* orthorhombic ordered Ga0.2Al0.8As0.2Sb0.8 in Imm2, (100) surface plane, film thickness 8.6 Å: r2SCAN+rVV10 electron affinity 4.09 eV
* Fe2PVO7, slab cut parallel to the (010) plane, ~8 Å thick ({11-20} of the parent hexagonal lattice), outermost O replaced by Se: PBEsol work function 5.42 eV
* Sr2AlNbO6 in I4/m, Cl substituting for O (site 1 of 2), 1 in 24: HSE06 theoretical widest gap near the Fermi level 4.356 eV, theoretical gap between filled and empty levels 0.000 eV
* cubic TiAuZn2 in Fm-3m: PET-OMAD-S (machine-learned potential) formation energy -0.29 eV/atom